{"compound": "InGaZnO4 with an amorphous structure", "system": "Zn atom (neighbours O at 1.85, 1.92, 2.11 and 2.16 Å; nearest metal Ga at 2.82 Å; 2.77 Å from the defect) at an O vacancy (charge +1; the missing O was bonded to 1 Ga and 3 Zn; nearest metals Ga at 1.6 Å, Zn at 2.0 Å, Zn at 2.7 Å, Zn at 2.8 Å and Ga at 3.6 Å)", "method": "LAK on r2SCAN geometries", "remark": "a learned potential made the glass; this form is never the stable one in HSE06", "net s spin on the atom (in its PAW sphere) [electrons]": -0.001, "net p spin on the atom (in its PAW sphere) [electrons]": -0.001, "net d spin on the atom (in its PAW sphere) [electrons]": 0.004}